DFT results

OsO2 (space group C2/m) was studied in r2SCAN, where its calculated bandgap equals 0.00 eV.
Within PBE, Ba3Zn2As4 (barium zinc arsenide) (space group C2/m) is found to have a formation energy of -0.88 eV per atom.
Within PBE, BaPbMn2O6 (barium lead manganese oxide) (space group P63/mmc) is found to have a calculated bandgap of 1.47 eV.
Ir3Pt2B3 (space group R3m) was studied in LDA, where its volume per atom equals 11.5 Å³/atom.